Computed values

- 4H-tin disulfide, Sn-site Au (AuSn), site fraction 1/18: DFT (LDA) (remark: doubtful: the moment doesn't fit the electron count, so bands are partly filled on this k-mesh) total magnetic moment per cell 0.506 μ_B, largest local spin magnetic moment μ_spin 0.100 μ_B
- MgCdZn6O8 in P3m1, neutral Zn vacancy (site 2 of 2), 32-atom cell: r²SCAN+D3(BJ) total magnetic moment per cell 1.991 μ_B, largest local spin magnetic moment μ_spin 0.457 μ_B